DFT results

1. otherwise H-covered Si(001)-(2×1) with SB steps (nonrebonded), reaction Si3H8(g) → Si2H5* + SiH3* (dissociative adsorption) at two neighbouring atoms of a step's edge (bare Si and bare Si), A = 4.73 nm² per surface cell: r2SCAN+rVV10 zero-point correction to the activation barrier (from the adsorbed state) -0.03 eV, zero-point correction to the transition-state energy (relative to the separated reactants) 0.00 eV, zero-point correction to the adsorption energy before reaction 0.03 eV, zero-point correction to the reaction energy (from the separated reactants to the product) 0.07 eV